amorphous SiO2 of low density, one Ne atom, at one cell's bottleneck, centred 2.93 Å from the nearest atom of the undisturbed glass, closest contact Ne to O 2.95 Å by r²SCAN+rVV10 (remark: not checked against measurements; the glass is a bond-switching model; a lower path may be missing; the top is approximate, as no saddle converged) -> E$_{TS}$ − E$_{gas}$ for permeation (TS: highest point of the easiest path through the glass, gas: free-gas reference state) -0.07 eV, E$_a$ for diffusion (highest transition state on the easiest route through the glass vs. the most stable site) 0.04 eV, ZPE correction to the activation energy of permeation 0.01 eV
Si$_{46}$N$_{32}$C$_{26}$H$_{28}$ model of a-SiCN:H at 21 at% H, one Ar atom, bottleneck ring of one model cell (6 Si, 3 C, 3 N), center-to-nearest-atom distance 0.64 Å in the undisturbed glass, minimum contact distance 2.30 Å (Ar···H) by r²SCAN on r²SCAN+rVV10 geometries (remark: not checked against measurements; the glass is a bond-switching model; bonds of the glass change) -> E$_{TS}$ − E$_{gas}$ for permeation (TS: highest point of the easiest path through the glass, gas: free-gas reference state) 4.54 eV, E$_a$ for diffusion (highest transition state on the easiest route through the glass vs. the most stable site) 4.55 eV
OSG (SiCOH) with one methyl group per three Si atoms (modeled as Si$_{30}$C$_{10}$O$_{55}$H$_{30}$), one HF molecule, at the bottleneck of one simulation cell, centered 2.5 Å from the nearest atom of the unperturbed glass, shortest guest–host contact H···O 2.26 Å by r²SCAN+rVV10 (remark: not checked against measurements; the glass is a bond-switching model; a lower path may be missing) -> E$_{TS}$ − E$_{gas}$ for permeation (TS: highest point of the easiest path through the glass, gas: free-gas reference state) -0.27 eV, E$_a$ for diffusion (highest transition state on the easiest route through the glass vs. the most stable site) 0.28 eV, ZPE correction to the activation energy of permeation 0.04 eV
hydrogenated amorphous silicon nitride (SiN:H) with 20% H (modelled as Si44N62H26), one N2 molecule, at one cell's bottleneck, in a ring of 7 Si and 7 N atoms, centred 1.82 Å from the nearest atom of the undisturbed glass, closest contact N to H 2.21 Å by r²SCAN on r²SCAN+rVV10 geometries (remark: not checked against measurements; the glass is a bond-switching model; for the intact gas, which may also react with the glass) -> E$_{TS}$ − E$_{gas}$ for permeation (TS: highest point of the easiest path through the glass, gas: free-gas reference state) 3.22 eV, E$_a$ for diffusion (highest transition state on the easiest route through the glass vs. the most stable site) 2.49 eV
Si$_{36}$N$_{22}$C$_{28}$H$_{54}$ model of a-SiCN:H at 39 at% H, one N2 molecule, site: one cell's bottleneck, ring: 13 Si, 10 C, 3 N, center to nearest atom of undisturbed glass: 1.78 Å, shortest contact: N–H 2.28 Å by PBE0-D3(BJ) on r²SCAN+rVV10 geometries (remark: not checked against measurements; the glass is a bond-switching model) -> E$_{TS}$ − E$_{gas}$ for permeation (TS: highest point of the easiest path through the glass, gas: free-gas reference state) 0.47 eV, E$_a$ for diffusion (highest transition state on the easiest route through the glass vs. the most stable site) 0.73 eV
glassy SiO_x at x = 1.5 (Si$_{44}$O$_{66}$ structural model), one H2O molecule, bottleneck geometry for a single cell: centre to nearest atom of the empty glass 2.52 Å, ring composition 10 Si and 9 O, shortest guest–glass separation H···O 1.76 Å by PBE0-D3(BJ) on r²SCAN+rVV10 geometries (remark: not checked against measurements; the glass is a bond-switching model) -> E$_{TS}$ − E$_{gas}$ for permeation (TS: highest point of the easiest path through the glass, gas: free-gas reference state) -0.14 eV, E$_a$ for diffusion (highest transition state on the easiest route through the glass vs. the most stable site) 0.40 eV
porous low-k organosilicate glass (SiCOH) with two methyl groups per three Si atoms (simulated as Si$_{27}$C$_{18}$O$_{45}$H$_{54}$), one triplet O2 molecule by r²SCAN on r²SCAN+rVV10 geometries (remark: not checked against measurements; the glass is a bond-switching model; the search can miss sites where the gas takes an electron or reacts; in some cells the top is approximate, as no saddle converged, or a lower path may be missing) -> energy barrier for permeation from the gas phase to the highest saddle point on the most favourable path through the glass, median across 5 simulation cells -0.04 eV, median of E$_{TS}$ − E$_{min}$ for diffusion over 5 cells (TS: highest point of the easiest path through the glass, min: lowest-energy site) 0.03 eV
a-C:H with a hydrogen content of 36 at.% (simulation cell C$_{96}$H$_{54}$), one N2 molecule, at the bottleneck of one simulation cell, centered 1.81 Å from the nearest atom of the unperturbed glass, shortest guest–host contact N···H 1.89 Å by rev-vdW-DF2 on r²SCAN+rVV10 geometries (remark: not checked against measurements; the glass is a bond-switching model; for the intact gas, which may also react with the glass) -> E$_{TS}$ − E$_{gas}$ for permeation (TS: highest point of the easiest path through the glass, gas: free-gas reference state) 1.31 eV, E$_a$ for diffusion (highest transition state on the easiest route through the glass vs. the most stable site) 1.61 eV
amorphous SiBCN containing 8 atomic percent hydrogen (modeled as Si$_{28}$B$_{24}$N$_{54}$C$_8$H$_{10}$), one H2 molecule, passing through a ring of 8 Si, 3 B and 11 N at one cell's bottleneck, centered 1.91 Å from the nearest atom of the glass before gas insertion, closest approach H to H 1.86 Å by r²SCAN on r²SCAN+rVV10 geometries (remark: not checked against measurements; the glass is a bond-switching model; for the intact gas, which may also react with the glass) -> E$_{TS}$ − E$_{gas}$ for permeation (TS: highest point of the easiest path through the glass, gas: free-gas reference state) 0.41 eV, E$_a$ for diffusion (highest transition state on the easiest route through the glass vs. the most stable site) 0.49 eV
amorphous SiOCN containing 11 atomic percent hydrogen (modeled as Si$_{40}$O$_{40}$N$_{18}$C$_{10}$H$_{14}$), one HF molecule by rev-vdW-DF2 on r²SCAN+rVV10 geometries (remark: not checked against measurements; the glass is a bond-switching model; for the intact gas, which may also react with the glass; in some cells one of the path's saddles is unconfirmed, so the barrier may be too low, or the gas only turns or shifts at the saddle) -> energy barrier for permeation from the gas phase to the highest saddle point on the most favourable path through the glass, median across 5 simulation cells -0.10 eV, median of E$_{TS}$ − E$_{min}$ for diffusion over 5 cells (TS: highest point of the easiest path through the glass, min: lowest-energy site) 0.64 eV
Si$_4$O$_5$N$_2$ in non-crystalline form, one H2O molecule, at the bottleneck of one simulation cell, within a ring of 8 Si, 4 N and 4 O, centered 1.59 Å from the nearest atom of the unperturbed glass, shortest contact H···O 1.38 Å by r²SCAN on r²SCAN+rVV10 geometries (remark: not checked against measurements; a learned potential made the glass; for the intact gas, which may also react with the glass) -> E$_{TS}$ − E$_{gas}$ for permeation (TS: highest point of the easiest path through the glass, gas: free-gas reference state) 1.10 eV, E$_a$ for diffusion (highest transition state on the easiest route through the glass vs. the most stable site) 1.68 eV
amorphous Si$_{28}$B$_6$P$_4$O$_{75}$ (BPSG, 3 B : 2 P : 14 Si), one Cl2 molecule, at the bottleneck of one simulation cell, within a ring of 8 Si, 1 P and 9 O, centered 2.29 Å from the nearest atom of the unperturbed glass, shortest contact Cl···O 2.68 Å by r²SCAN+rVV10 (remark: not checked against measurements; the glass is a bond-switching model; bonds of the glass change; a lower path may be missing) -> E$_{TS}$ − E$_{gas}$ for permeation (TS: highest point of the easiest path through the glass, gas: free-gas reference state) 1.96 eV, E$_a$ for diffusion (highest transition state on the easiest route through the glass vs. the most stable site) 2.57 eV, ZPE correction to the activation energy of permeation 0.05 eV
HfO$_2$ in non-crystalline form, one Kr atom, bottleneck geometry for a single cell: centre to nearest atom of the empty glass 1.99 Å, ring composition 4 Hf and 4 O, shortest guest–glass separation Kr···O 2.47 Å by r²SCAN+rVV10 (remark: not checked against measurements; a learned potential made the glass; bonds of the glass change; a lower path may be missing) -> E$_{TS}$ − E$_{gas}$ for permeation (TS: highest point of the easiest path through the glass, gas: free-gas reference state) 5.91 eV, E$_a$ for diffusion (highest transition state on the easiest route through the glass vs. the most stable site) 3.85 eV, ZPE correction to the activation energy of permeation 0.03 eV
amorphous Ta2O5, one He atom, at one cell's bottleneck, in a ring of 5 Ta and 5 O atoms, centred 1.84 Å from the nearest atom of the undisturbed glass, closest contact He to O 2.37 Å by r²SCAN+rVV10 (remark: not checked against measurements; a learned potential made the glass) -> E$_{TS}$ − E$_{gas}$ for permeation (TS: highest point of the easiest path through the glass, gas: free-gas reference state) 0.31 eV, E$_a$ for diffusion (highest transition state on the easiest route through the glass vs. the most stable site) 0.34 eV, ZPE correction to the activation energy of permeation 0.05 eV
hybrid organosilica glass (SiCOH) with CH$_2$ substituted for one in four bridging oxygens (simulation cell Si$_{32}$C$_{16}$O$_{48}$H$_{32}$), one NO molecule, at the bottleneck of one simulation cell, centered 1.82 Å from the nearest atom of the unperturbed glass, shortest guest–host contact O···H 2.21 Å by rev-vdW-DF2 on r²SCAN+rVV10 geometries (remark: not checked against measurements; the glass is a bond-switching model; the search can miss sites where the gas takes an electron or reacts) -> E$_{TS}$ − E$_{gas}$ for permeation (TS: highest point of the easiest path through the glass, gas: free-gas reference state) 0.11 eV, E$_a$ for diffusion (highest transition state on the easiest route through the glass vs. the most stable site) 0.39 eV
Si$_2$N$_2$O in non-crystalline form, one N2 molecule by PBE0-D3(BJ) on r²SCAN+rVV10 geometries (remark: not checked against measurements; a learned potential made the glass; for the intact gas, which may also react with the glass) -> energy barrier for permeation from the gas phase to the highest saddle point on the most favourable path through the glass, median across 5 simulation cells 4.44 eV, median of E$_{TS}$ − E$_{min}$ for diffusion over 5 cells (TS: highest point of the easiest path through the glass, min: lowest-energy site) 3.86 eV
FSG (SiOF) with 7 at.% F (modeled as Si$_{36}$F$_8$O$_{68}$), one triplet O2 molecule, at the bottleneck of one simulation cell, centered 2.51 Å from the nearest atom of the unperturbed glass, shortest guest–host contact O···F 2.64 Å by r²SCAN on r²SCAN+rVV10 geometries (remark: not checked against measurements; the glass is a bond-switching model; the search can miss sites where the gas takes an electron or reacts) -> E$_{TS}$ − E$_{gas}$ for permeation (TS: highest point of the easiest path through the glass, gas: free-gas reference state) 0.20 eV, E$_a$ for diffusion (highest transition state on the easiest route through the glass vs. the most stable site) 0.30 eV
ZrO$_2$ in non-crystalline form, one H2 molecule, at the bottleneck of one simulation cell, centered 1.32 Å from the nearest atom of the unperturbed glass, shortest guest–host contact H···O 1.65 Å by r²SCAN+rVV10 (remark: not checked against measurements; a learned potential made the glass; bonds of the glass change; for the intact gas, which may also react with the glass; the gas reacts beyond the saddle; a lower path may be missing) -> E$_{TS}$ − E$_{gas}$ for permeation (TS: highest point of the easiest path through the glass, gas: free-gas reference state) 2.26 eV, E$_a$ for diffusion (highest transition state on the easiest route through the glass vs. the most stable site) 2.18 eV, ZPE correction to the activation energy of permeation 0.19 eV
amorphous InGaZnO4, one He atom, at one cell's bottleneck, in a ring of 3 Ga, 2 In, 1 Zn and 6 O atoms, centred 1.22 Å from the nearest atom of the undisturbed glass, closest contact He to O 2.02 Å by PBE0-D3(BJ) on r²SCAN+rVV10 geometries (remark: not checked against measurements; a learned potential made the glass; bonds of the glass change) -> E$_{TS}$ − E$_{gas}$ for permeation (TS: highest point of the easiest path through the glass, gas: free-gas reference state) 1.39 eV, E$_a$ for diffusion (highest transition state on the easiest route through the glass vs. the most stable site) 1.32 eV
amorphous Al2SiO5, one triplet O2 molecule, at one cell's bottleneck, in a ring of 4 Al, 2 Si and 6 O atoms, centred 1.77 Å from the nearest atom of the undisturbed glass, closest contact O to O 2.41 Å by r²SCAN+rVV10 (remark: not checked against measurements; a learned potential made the glass; the search can miss sites where the gas takes an electron or reacts) -> E$_{TS}$ − E$_{gas}$ for permeation (TS: highest point of the easiest path through the glass, gas: free-gas reference state) 1.65 eV, E$_a$ for diffusion (highest transition state on the easiest route through the glass vs. the most stable site) 1.66 eV, ZPE correction to the activation energy of permeation 0.06 eV
organosilicate glass (SiCOH) with one methyl group to each Si (modelled as Si22C22O33H66), one HF molecule, at one cell's bottleneck, centred 1.59 Å from the nearest atom of the undisturbed glass, closest contact H to H 1.98 Å by r²SCAN+rVV10 (remark: not checked against measurements; the glass is a bond-switching model) -> E$_{TS}$ − E$_{gas}$ for permeation (TS: highest point of the easiest path through the glass, gas: free-gas reference state) -0.04 eV, E$_a$ for diffusion (highest transition state on the easiest route through the glass vs. the most stable site) 0.49 eV, ZPE correction to the activation energy of permeation 0.03 eV
Si$_3$N$_4$ in non-crystalline form, one Kr atom, one cell's bottleneck, 5 Si/5 N ring, center 1.68 Å from nearest undisplaced glass atom, min. contact Kr–Si 2.39 Å by r²SCAN+rVV10 (remark: not checked against measurements; a learned potential made the glass; bonds of the glass change; a lower path may be missing) -> E$_{TS}$ − E$_{gas}$ for permeation (TS: highest point of the easiest path through the glass, gas: free-gas reference state) 8.85 eV, E$_a$ for diffusion (highest transition state on the easiest route through the glass vs. the most stable site) 7.18 eV, ZPE correction to the activation energy of permeation 0.03 eV
P-doped amorphous SiO2 (PSG) with eight Si atoms for every P atom (simulation cell Si$_{32}$P$_4$O$_{74}$), one NH3 molecule, passing through one cell's bottleneck, a ring of 11 Si, 1 P and 12 O, centre 1.79 Å from the closest atom of the undisturbed matrix, closest approach of N to Si 1.94 Å by PBE0-D3(BJ) on r²SCAN+rVV10 geometries (remark: not checked against measurements; the glass is a bond-switching model) -> E$_{TS}$ − E$_{gas}$ for permeation (TS: highest point of the easiest path through the glass, gas: free-gas reference state) 0.09 eV, E$_a$ for diffusion (highest transition state on the easiest route through the glass vs. the most stable site) 0.77 eV
MgSiO$_3$ in non-crystalline form, one H2 molecule, at the bottleneck of one simulation cell, within a ring of 4 Mg, 1 Si and 5 O, centered 1.81 Å from the nearest atom of the unperturbed glass, shortest contact H···O 1.87 Å by r²SCAN+rVV10 (remark: not checked against measurements; a learned potential made the glass; bonds of the glass change; counted from a lower form of the glass) -> E$_{TS}$ − E$_{gas}$ for permeation (TS: highest point of the easiest path through the glass, gas: free-gas reference state) 0.94 eV, E$_a$ for diffusion (highest transition state on the easiest route through the glass vs. the most stable site) 1.09 eV, ZPE correction to the activation energy of permeation 0.18 eV